Calculated properties

[r2SCAN] tetragonal Ag1 Au4 Zn2 in I4/mmm: resistivity times mean free path along worst axis = 14.9 ×10⁻¹⁶ Ω m²
[r2SCAN] orthorhombic ordered Zr1.5Ti0.5Zn in Cmmm: resistivity times mean free path along worst axis = 21.6 ×10⁻¹⁶ Ω m²
[r2SCAN] orthorhombic Ge5 Ir3 La2 in Ibam: resistivity times mean free path along worst axis = 36.3 ×10⁻¹⁶ Ω m²
[r2SCAN] monoclinic Cu4 Si2 Sr3 in C2/m: resistivity times mean free path along worst axis = 50.6 ×10⁻¹⁶ Ω m²
[r2SCAN] Hf2Se3 in C2/c: resistivity times mean free path along worst axis = 45.2 ×10⁻¹⁶ Ω m²
[r2SCAN] tetragonal Cr1 Rh2 Ru1 in I4/mmm: resistivity times mean free path along worst axis = 16.0 ×10⁻¹⁶ Ω m²
[r2SCAN] Nb3V4Sn2 in P-3m1: resistivity times mean free path along worst axis = 52.4 ×10⁻¹⁶ Ω m²
[r2SCAN] tetragonal ordered Hf0.8Ti0.2C in I4/m: resistivity times mean free path along worst axis = 28.8 ×10⁻¹⁶ Ω m²
[r2SCAN] Nb4MoRh5 in Pmmm: resistivity times mean free path along worst axis = 9.59 ×10⁻¹⁶ Ω m²
[r2SCAN] tetragonal In1 Pt1 Sc2 in P4/mmm: resistivity times mean free path along worst axis = 13.1 ×10⁻¹⁶ Ω m²
[r2SCAN] orthorhombic B2 Hf2 Ti1 in Immm: resistivity times mean free path along worst axis = 30.9 ×10⁻¹⁶ Ω m²
[r2SCAN] rhombohedral ordered Ba0.25Ca0.75Mg2 in R3m: resistivity times mean free path along worst axis = 20.4 ×10⁻¹⁶ Ω m²
[r2SCAN] orthorhombic Al1 Mn6 Ta5 in Immm: resistivity times mean free path along worst axis = 30.3 ×10⁻¹⁶ Ω m², spin polarisation of current = -43 %
[r2SCAN] Ti5Sn3B in P63/mcm: resistivity times mean free path along worst axis = 39.9 ×10⁻¹⁶ Ω m²
[r2SCAN] HfZr2Se4 in C2/m: resistivity times mean free path along worst axis = 91.3 ×10⁻¹⁶ Ω m²
[r2SCAN] orthorhombic Cu1 Pd5 Zn2 in Pbam: resistivity times mean free path along worst axis = 21.0 ×10⁻¹⁶ Ω m²
[r2SCAN] Hf6MnRu5 in Immm: resistivity times mean free path along worst axis = 22.3 ×10⁻¹⁶ Ω m²
[r2SCAN] CaAu2Ge in Pnma: resistivity times mean free path along worst axis = 25.2 ×10⁻¹⁶ Ω m²
[r2SCAN] CaPtIn4 in Cmcm: resistivity times mean free path along worst axis = 23.3 ×10⁻¹⁶ Ω m²
[r2SCAN] tetragonal Al2 Fe9 Ta1 in P4/mmm: resistivity times mean free path along worst axis = 31.9 ×10⁻¹⁶ Ω m², spin polarisation of current = 14 %
[r2SCAN] CrRh9Pt2 in P4/mmm: resistivity times mean free path along worst axis = 6.56 ×10⁻¹⁶ Ω m², spin polarisation of current = 37 %
[r2SCAN] rhombohedral Co14 Cr3 Pr2 in R-3m: resistivity times mean free path along worst axis = 23.3 ×10⁻¹⁶ Ω m², spin polarisation of current = 42 %
[r2SCAN] monoclinic Ca3 Ir2 Si4 in C2/m: resistivity times mean free path along worst axis = 38.4 ×10⁻¹⁶ Ω m²
[r2SCAN] rhombohedral Ni9 Zn2 Zr1 in R-3m: resistivity times mean free path along worst axis = 14.6 ×10⁻¹⁶ Ω m², spin polarisation of current = 24 %